First-principles data

Compound & Symmetry & Case & Method & Remark & Energy above its best site at the step [eV] \\
\hline
tungsten (W) & #229 & atomic H_ads on the (110) face, bulk-terminated stepped (5 4 -1) surface, step edge along [1-11], terrace width 11.6 Å, one H per 8.2 Å of step length, step site coordinated to 2 W on the terrace and 1 W at the step edge & DFT-PBEsol & not checked against measurements; on a coarse k-mesh; may be a saddle & 0.27 \\
cobalt (Co) & #225 & atomic O_ads on the (111) face, O adsorbed at the close-packed B step (triangular microfacet) of unreconstructed stepped (332) with 11.3 Å wide terraces, coordinated to 1 edge Co, one adsorbate every 7.3 Å along the step & DFT-PBEsol & not checked against measurements; on a coarse k-mesh; may be a saddle & 1.48 \\